Computed values

Hf on the Os site (Hf_Os) in OsAl (Pm-3m) was studied in optB86b-vdW on r²SCAN geometries (remark: not checked against measurements), where its defect formation energy of dissolved Hf, chemical potentials fixed by bulk Hf and bulk Os equals 0.05 eV.
Within r²SCAN, the F interstitial (F_i) in VSi2 (P6_222) (lowest-energy site, F coordinated by 1 Si and 2 V, F from HF with H2 as by-product) (remark: not checked against measurements) is found to have a heat of solution without zero-point correction of 4.22 eV and a ZPE-corrected solution energy of 4.18 eV.